First-principles data

| Compound | System | Theory | Remark | Etch product desorption energy [eV] |
|---|---|---|---|---|
| adsorbate-free m-ZrO₂(1̄11) | reaction Zr(CF3COO)4* + 4 H* (on O) → Zr vacancy holding 4 H + Zr(CF3COO)4(g) at a top Zr atom (originally bonded to 6 O), surface unit cell of 1.33 nm² | HSE06-D3(BJ)//r²SCAN+rVV10 | not checked against measurements; a state may be metastable | 6.68 |
| α-AlF₃(011̄2) at the hexacoordinated surface site | reaction Al(tfac)* + 2 F* → Al vacancy + AlF2(tfac)(g) (tfac = trifluoroacetylacetonate) at a top Al atom (originally bonded to 6 F), surface unit cell of 1.92 nm² | r²SCAN+rVV10 | not checked against measurements | 6.19 |
| (100) crystal plane of beta-phase ZrF₄, as a surface | reaction Zr(tfac)3* + F* → Zr vacancy + ZrF(tfac)3(g) (tfac = trifluoroacetylacetonate) at a top Zr atom (originally bonded to 6 F), surface unit cell of 1.54 nm² | ωB97M-V//r²SCAN+rVV10 | not checked against measurements; a state may be metastable; crowded by its periodic images | 4.15 |